Simulation summary

At the DFT-PBE level, HfGeO₄ [P-4m2] shows a me* of 0.24 m₀.
According to DFT (LDA), Zn₂Cd₄SeTe₅ [Pmm2] (+2.4% biaxial strain in (010), no Poisson relaxation) has a me* of 0.04 m₀.
At the DFT (LDA) level, Ba2ZrTiO6 [Fm-3m] (+0.5% biaxial strain in the (001) plane) shows a me* of 0.55 m₀.
At the PBE+D3(BJ) level, ZnSnO2 [Pmm2] shows a me* of 0.64 m₀.
According to DFT-PBEsol, Sc₂InGaO₆ [Cm] (+1.2% (001) biaxial strain) has a me* of 0.44 m₀.
According to DFT (LDA), Hf2S3Se [P3m1] has a me* of 0.51 m₀.
According to DFT-PBEsol, BaSrZr₂O₆ [P4/mmm] (+2.4% (001) biaxial strain) has a me* of 0.50 m₀.
According to DFT-PBEsol, In₂ScAlO₆ [R-3] has a me* of 0.33 m₀.
According to DFT-r2SCAN, Li₂CdSiTe₄ [I-4] (+4.5% [100]/[001] shear strain) (remark: doubtful) has a me* of 0.63 m₀.
According to GLLB-SC, Cd6ZnS7 [Cm] has a me* of 0.17 m₀.
According to mBJ, In2AlGaO6 [Imm2] has a me* of 0.43 m₀.
At the DFT-PBEsol level, LaY₃Si₆N₈O₆ [Cm] shows a me* of 0.70 m₀.
At the LAK level, NaLaZr₂O₆ [Pmma] (+3.6% (010) biaxial strain) shows a me* of 0.81 m₀.
At the revPBE+D3 level, MgCd₂SeTe₂ [P3m1] shows a me* of 0.10 m₀.
At the DFT-PBEsol level, beta-Zn2V2O7 [C2/m] (+3% biaxial strain in the (010) plane, other dimensions held) shows a me* of 1.29 m₀.
According to DFT-PBEsol, Cs₂PbSe₃ [C2/m] (under 3 GPa) (remark: doubtful: the gap is so narrow that the bands may be inverted) has a me* of 0.49 m₀.